DFT results

At the r2SCAN+rVV10 level, initially bare Co(0001), after adsorbing 9.5 H per nm² (0.63 nm² cell) (remark: this method missed its lab check on level shifts) shows a work function of 5.04 eV and a change in work function from the unmodified surface of -0.03 eV. According to r2SCAN with HSE06 band edges, the point defect Li_Zr in zircon-type ZrSiO4 (remark: a further charge may be stable) has a lowest stable charge of -3 e. At the r2SCAN+rVV10 level, GaN, layered hexagonal, buckling suppressed by constraint, cation-site dopants Mg (16.7%) and Ti (16.7%) (clamped to the wurtzite phase's (0001) plane at 0% biaxial strain, one quasi-random Ga32Mg8Ti8N48 cell) shows an effective coordination number of N of 3.3 and a mean bond length of N of 1.884 Å. At the one-shot HSE06 on r2SCAN+rVV10 orbitals and geometries level, an unsupported 6-cation-layer HfO2 (001) slab cleaved from the antipolar Pbca phase (indexed on a 10.0 × 5.2 × 5.0 Å cell, bare, doped with 1 Ti for Hf per 52 Å² cell, dopants in the middle layers) (remark: not checked against measurements) shows a solution energy (taking up rutile TiO2 and giving off monoclinic HfO2) of 0.397 eV per Ti. According to HSE06 + one-dimensional multiphonon theory, Au on Si's site next to Sn on Si's site in diamond cubic Si (space group Fd-3m) (net spin 2 μB at charge +1 and 1 μB at charge 0) (remark: the spin is unsure; from an extrapolated curve; such values missed their lab check badly, and real capture can be far faster) has a direct multiphonon capture cross-section at 300 K (hole capture at charge 0) of 6.9e-15 cm², a direct multiphonon capture cross-section at 150 K (hole capture at charge 0) of 2.8e-15 cm², a direct multiphonon capture cross-section at 450 K (hole capture at charge 0) of 9.1e-15 cm², a direct multiphonon capture coefficient at 300 K (hole capture at charge 0) of 1.1e-07 cm³/s and an activation energy of the capture cross-section near 300 K (hole capture at charge 0) of 0.02 eV. At the PBE0-D3(BJ)//ωB97X-D3(BJ) level, the gas-phase dissociative ionization e⁻ + HfCp(NMe2)2 → HfCp(NMe2) + NMe2⁺ (rearranged) + 2 e⁻ (remark: not checked against measurements) shows a thermochemical threshold energy at 0 K of 9.78 eV. At the B2GP-PLYP-D3(BJ)//ωB97X-D3(BJ) level, gaseous Co(vtms)(CO)(NO) (name: carbonyl(nitrosyl)(vinyltrimethylsilane)cobalt) (remark: not checked against measurements) shows a vertical ionization energy of 7.78 eV, an adiabatic ionization energy (the cation is rearranged) of 7.40 eV and an anion vertical detachment energy of 1.18 eV. At the ωB97M-V/SMD//B3LYP-D4 level, the third intermediate in the aqueous cleavage of the Si-N bond of Si(NH2)F2-NHSiH3 (a cluster model of silicon nitride) by HO2⁻ (keeping its O-O bond) (3 further explicit waters, etchant at 1 mol/L, associative path; at this point: adduct) shows a Si-N Wiberg bond order (bond to the leaving group) of 0.61, an intrinsic atomic orbital charge on the central Si of 1.83 e and an intrinsic atomic orbital charge on the leaving N of -1.16 e. According to BEEF-vdW on rev-vdW-DF2 geometries, an ordered monolayer of the carboxylic acid C11H5F17O2 (R-COOH → RCOO* + ½ H2, R = 1H,1H,2H,2H-perfluorodecyl) on adsorbate-free Rh(111) surface (2.3 molecules per nm², 1 per cell) (remark: this kind of calculation missed its lab check; such changes were mostly too negative) has a change in work function on coating of -0.48 eV. According to rev-vdW-DF2, the reaction Sc(Me-amd)Cp2* → Sc(CH3NC(CH3)NCH2)Cp2* + H* on Al/Sc-terminated Al3Sc(111) precovered with 2.0 Me-amd per nm² (2.03 nm² cell, Me-amd: N,N'-dimethylacetamidinate) (remark: this method missed its lab check on clean surfaces' barriers) has an activation barrier from the adsorbed reactant of 1.22 eV and an energy of the transition state relative to the gas-phase reactant of 0.38 eV. At the spin-polarized r2SCAN+rVV10 on geometries relaxed without spin level, a shorted capacitor of wurtzite Al0.75Y0.25N (0001) between Ta-ended TaC(111) electrodes (8 cation planes thick, ordered alloy with zigzag chains of the rarer cation, rock-salt TaC strained to fit the film, abrupt single-domain model) (remark: the same calculation in HSE06 missed its lab check; the electrode is strained by up to 6.2%) shows an electron barrier (interface that the polarization points away from) of 0.89 eV, an electron barrier (interface that the polarization points toward) of 1.23 eV, a hole barrier (interface that the polarization points away from) of 2.40 eV and a hole barrier (interface that the polarization points toward) of 2.07 eV. According to r2SCAN ΔSCF on r2SCAN+rVV10 geometries, a C atom (bonded to 2 C and 2 Co) of intact adsorbed dicobalt hexacarbonyl tert-butylacetylene on surface-hydroxylated m-ZrO2(-111) (4.5 OH_br/nm²) (coverage 0.75 per nm²) (remark: not checked against measurements; at best metastable, as a reacted form is lower) has an initial-state part of the C 1s shift (relative to C bonded to 2 C and 2 Co in gaseous CCTBA) of 0.17 eV. At the LAK on r2SCAN geometries level, a Ga atom (neighbours O at 1.83, 1.89 and 1.90 Å; H at 1.57 Å; nearest metal Ga at 3.12 Å; 1.57 Å from the defect) at interstitial H (charge -1; as H on metal; nearest metals Ga at 1.6 Å, Ga at 2.2 Å, Ga at 2.6 Å, In at 2.8 Å and Ga at 3.1 Å) in amorphous In-Ga oxide (In:Ga = 1:2) (remark: such values missed their lab check; a learned potential made the glass; usually not the lowest form at this charge) shows a quadrupole coupling C_Q of ⁷¹Ga of 18.6 MHz and a field-gradient asymmetry η of 0.13. According to r2SCAN+rVV10, one H2 molecule in non-crystalline ZnSnO3 (at one cell's bottleneck, centred 1.52 Å from the nearest atom of the undisturbed glass, closest contact H to O 1.85 Å, at the transition state) (remark: a learned potential made the glass; bonds of the glass change; for the intact gas, which may also react with the glass; one of the path's saddles is unconfirmed, so the barrier may be too low; a lower path may be missing) has a harmonic wavenumber of the guest with the glass held still (highest mode) of 4130 cm-1, a harmonic wavenumber of the guest with the glass held still (2nd highest mode) of 940 cm-1, a harmonic wavenumber of the guest with the glass held still (3rd highest mode) of 860 cm-1, a harmonic wavenumber of the guest with the glass held still (4th highest mode) of 800 cm-1 and a harmonic wavenumber of the guest with the glass held still (5th highest mode) of 740 cm-1. According to HSE06 on r2SCAN+rVV10 geometries, Hf0.5Zr0.5O2 (polar orthorhombic Pca2₁) doped with Zn on 3.12% of the cation sublattice and charge-balanced by vacancies on 1.56% of O sites (clamped to the polar phase's (111) plane at +2% biaxial strain, in its own lowest orientation, one quasi-random Zr16Hf15ZnO63 cell) (remark: not checked against measurements) has a computed band gap (counting any defect levels) of 5.12 eV. According to DFT-HSE06, Ta on Hf's site next to Y on Hf's site in HfO2 (space group Pca21) (charge +1, spin 1/2, about C1 symmetry, nucleus: Hf with 7 O at 2.08 to 2.25 Å, 2.11 Å from the atom with the most spin) (remark: the electron may be partly the host's own) has a net spin on the atom (in its Voronoi cell) of -0.011 electrons, a net s spin on the atom (in its PAW sphere) of -0.001 electrons, a net p spin on the atom (in its PAW sphere) of -0.001 electrons and a net d spin on the atom (in its PAW sphere) of -0.010 electrons. According to harmonic transition-state theory on rev-vdW-DF2, the reaction CH3C(CH2)CH3* → CH3C(CH)CH3* + H* on Ni(111) (remark: this method missed its lab check on barriers) has a log10 of the forward rate constant in s⁻¹ (200 °C) of 8.3, a log10 of the forward rate constant in s⁻¹ (300 °C) of 9.1, a log10 of the forward rate constant in s⁻¹ (400 °C) of 9.8, a log10 of the backward rate constant in s⁻¹ (300 °C, per site at unit coverages) of 8.1 and a log10 of the reaction probability per collision from the gas (300 °C) of 0.0. At the DFT-HSE06 level, Si on Ga's site with added H near the interface of Si3N4 on the polar faces of Al0.25Ga0.75N (3.2 Å into the Al0.25Ga0.75N from interface 1, the metal face, (0001), of Al0.25Ga0.75N against Si3N4) (remark: one site in one model; the passivant doesn't stay bonded at the defect; its depth differs with its charge; not checked against measurements) shows a binding energy (positive if bound) relative to a free H atom (charge +1 before and after) of 0.71 eV. According to r2SCAN on r2SCAN+rVV10 geometries, the adsorbed product of the step O-H* + NiCp2 → O-Ni(C5H5)* + CpH on hydroxylated α-cristobalite SiO2(101) (single silanols, 4.9 OH/nm²) (coverage 0.61 per nm²) (remark: the product may have lower forms) has a shift of the vacuum level by the adsorbate (relative to the adsorbate-free surface) of -0.48 eV. At the HSE06 on r2SCAN geometries level, InAlP2 (P-4m2) with C on 12.5% of the Al sites (1.4×10²¹ cm⁻³) (ordered alloy, periodic array of neutral dopants, at the undoped r2SCAN lattice, site symmetry m, no spin-orbit coupling) (remark: not checked against measurements; another form is close in energy, and other methods may prefer it; the conduction band edge is ill-defined) shows a shift on doping of the fourth-lowest level into which the conduction band edge splits (minority spin) of 0.240 eV, a spectral weight of the fourth-lowest level into which the conduction band edge splits (minority spin) of 11 %, a shift on doping of the fifth-lowest level into which the conduction band edge splits (minority spin) of 0.468 eV and a spectral weight of the fifth-lowest level into which the conduction band edge splits (minority spin) of 13 %. At the DFT-r2SCAN level, an O atom (bonded to 2 In, 1 Ga and 1 Zn; 2.70 Å from the defect) at an O vacancy with one H 3.4 Å away (charge -1; as H on metal; the missing O was bonded to 2 Ga and 2 Zn; the metals nearest to the vacant site are Zn at 1.3 Å, Zn at 1.6 Å, Ga at 2.3 Å, In at 2.8 Å and Ga at 3.2 Å) in a-InGaZnO4 model prepared by cooling at 3 K/ps (remark: not checked against measurements; a learned potential made the glass; it may ionize in a larger cell; metals trap two of the electrons, and in HSE06 such forms are almost never as stable as charge +1; without the cell's charged background, about 0.2 eV higher per unit of positive charge; with the core hole its sign may differ) shows an initial-state O 1s binding-energy shift (relative to its element's mean in the defect-free film) of 0.01 eV and an initial-state O 1s binding-energy shift (relative to the same atom without the defect) of 0.04 eV. According to B2GP-PLYP-D3(BJ)//ωB97X-D3(BJ), the gas-phase dissociation TeH(NEt2) → TeH + NEt2 (remark: not checked against measurements) has a bond dissociation energy at 0 K of 1.65 eV. According to r2SCAN+rVV10, the reaction Si-Si + HBr → Si-Br + H-Si of one molecule with one Si-Si bond in a-SiOₓ (x = 1.75, Si40O70 model) (at one 2.35 Å bond picked as typical, with the attacked Si bonded to 3 O and 1 Si, and the leaving Si to 3 O and 1 Si at angles of 106°, 109° and 117° to the bond) (remark: barely checked against measurements; the glass is a bond-switching model; other bonds change too; probably about 0.2 eV too low, to judge by coupled cluster on molecules) has a transition-state energy (relative to the free gas and the empty glass) of 1.76 eV and an activation barrier (from the molecule's lowest state beside the bond) of 1.90 eV. According to dielectric-dependent r2SCAN hybrid on r2SCAN geometries, Al-site Zn in the core of the 90° Al-core Shockley partial in cubic aluminum arsenide AlAs (space group F-43m) (Burgers vector 1/6⟨112⟩, line along ⟨110⟩, glide plane (111), core structure: glide set, with the double-period reconstruction, one defect per 16.1 Å of line) (remark: the same calculation in r2SCAN missed its lab check in Si; includes the potential of a charged line, which depends on the cell) has a binding energy to the dislocation (positive if they attract, Fermi level at mid-gap, charge +1 at the core and -1 in the bulk) of 0.82 eV. According to DFT-r2SCAN, Ge on Ga's site with added H near the interface of Al2O3 on GaN(0001) (3.5 Å into the GaN from interface 1, the Ga face, (0001), of GaN against Al2O3) (remark: one site in one model; one charge is only metastable; the passivant doesn't stay bonded at the defect; its depth differs with its charge; the same calculation in HSE06 missed its lab check) has a transition level above valence band of GaN (+2/+1) of 3.62 eV. At the HSE06 band edges on the r2SCAN+rVV10 line-up level, a shorted capacitor of monoclinic (P21/c) HfO2 (001) between RuAl(110) electrodes (8 cation planes thick, clamped to the polar phase's lattice, twofold axis a along the polar phase's long axis, CsCl-type RuAl strained to fit the film, abrupt single-domain model) (remark: this method missed its lab check) shows an electron barrier (mean of both interfaces) of 1.95 eV and a hole barrier (mean of both interfaces) of 3.81 eV. At the LAK on r2SCAN geometries level, an O atom (bonded to 1 In and 3 Zn at 1.93 to 2.15 Å) in amorphous oxide of In and Zn in the atomic ratio 1:2 (defect-free, quenched sample 7) (remark: such values missed their lab check; a learned potential made the glass) shows a quadrupole coupling C_Q of ¹⁷O of 2.22 MHz. According to rev-vdW-DF2, CoCl2* → CoCl* + Cl* on Al/Co-terminated CoAl(110) with 6.6 preadsorbed CH3 per nm² (0.91 nm² cell) has a Co-Cl distance in the transition state (breaking bond) of 2.74 Å, a magnitude of the transition state's imaginary frequency (rigid slab) of 47 cm-1, a net Bader charge on the adsorbate in the transition state of -1.45 e and a zero-point correction to the forward barrier of -0.01 eV. According to r2SCAN+rVV10, the reaction 1/2 Br2(g) → Br(surface) on initially bare Ag(111), after adsorbing 6.9 Br per nm² (0.86 nm² cell) (remark: this method missed its lab check; a rebuilt layer, which a real surface needn't reach) has a mean reaction energy (from zero up to this coverage) of -1.69 eV and a mean reaction energy (from 4.6 per nm² up to this coverage) of -1.11 eV. According to B2GP-PLYP-D3(BJ)//ωB97X-D3(BJ), gas-phase V(t-Bu)Cl3 → VCl3 + t-Bu (remark: not checked against measurements; spin-contaminated) has a bond dissociation energy at 0 K of 1.48 eV. At the HSE06 on r2SCAN+rVV10 geometries level, beryllium- and tin-codoped wurtzite AlN, with 25% and 25% of cation sites occupied, respectively (stress-free, one quasi-random Al24Be12Sn12N48 cell, uniform polarization reversal through the layered hexagonal structure) (remark: not checked against measurements) shows a switching barrier of 300.7 meV per formula unit. At the r2SCAN+rVV10 level, tetragonal (P42/nmc) Hf0.25Zr0.75O2 with Mg on 6.25% of the cation sites and compensating vacancies on 3.12% of the O sites (stress-free, one quasi-random Zr23Hf7Mg2O62 cell) shows a mean Bader charge of Mg of 1.77 e, a mean Bader charge of Zr of 2.69 e, a mean Bader charge of Hf of 2.73 e and a mean Bader charge of O of -1.36 e.